Calculated properties

hybrid DFT (HSE06) predicts that Mg on Y's site in YIn3S6 (P21/m) has a charge-state transition level (-/+) referenced to the VBM of 0.97 eV and a charge-state transition level (-/+) under the CBM of 1.01 eV.
DD-RSH-CAM gives W on Nb's site in Ca4Nb2O9 (P21/c) (site 4e at 0.33 0.51 0.16) a charge-state transition level (0/+) referenced to the VBM of 4.61 eV, a charge-state transition level (0/+) under the CBM of 1.64 eV, a charge-state transition level (-/0) referenced to the VBM of 5.57 eV, a charge-state transition level (-/0) under the CBM of 0.68 eV, a charge-state transition level (2-/-) referenced to the VBM of 5.63 eV and a charge-state transition level (2-/-) under the CBM of 0.62 eV.
r²SCAN with HSE06 band edges gives Sc on Mg's site in LiMg4Os2H13 (P63/mmc) (site 4f at 1/3 2/3 0.55) (remark: further charges may be stable) an unpaired-electron count n_unp at a net charge of +1 of 0.00 and an unpaired-electron count n_unp at a net charge of 0 of 1.
r²SCAN+rVV10 with HSE06 band edges gives substitutional iodine on the tellurium site in Hg2BeTe3 (Cmc21) (site 8b at 0.15 0.19 0.39, in the growth that favours it most) a formation energy (charge +1, Fermi level at VBM) of 0.22 eV, a formation energy (charge 0, Fermi level at VBM) of 1.44 eV and a formation energy (charge -1, Fermi level at VBM) of 2.70 eV.
hybrid DFT (HSE06) gives interstitial H in BaCu2GeSe4 (P3121) a charge-state transition level (-/+) referenced to the VBM of 0.74 eV and a charge-state transition level (-/+) under the CBM of 0.93 eV.
r²SCAN+rVV10 with HSE06 band edges predicts that a vacant tungsten site in WMoS4 (P-6m2) has an unpaired-electron count n_unp at a net charge of 0 of 0.00, an unpaired-electron count n_unp at a net charge of -1 of 1 and an unpaired-electron count n_unp at a net charge of -2 of 2.
r²SCAN with HSE06 band edges predicts that interstitial O in Y4Ga2O9 (P21/c) has an emission linewidth at 300 K for electron capture by the +1 charge state of 0.80 eV.
hybrid DFT (HSE06) predicts that SrCa3Sn2 (011) (Pmc21) (outermost layer Ca, subsurface Sn and Ca, from the bulk band edges) has an ionisation energy of 2.97 eV.